Simulation summary

Within r²SCAN+rVV10, the cesium potassium sodium iodide Cs₂K₃NaI₆ (space group C2/m, monoclinic) is found to have a size of the Na NMR quadrupolar coupling C_Q of 0.615 MHz and a maximum sodium nuclear quadrupole resonance (NQR) frequency of 0.318 MHz.
Within DFT-r2SCAN, WO₃ (tungsten trioxide) (space group Pbcn, orthorhombic) is found to have a calculated density of 7.13 g/cm^3. In the lab, it shows a density of 7.16 g/cm³ (orthorhombic, 298 K).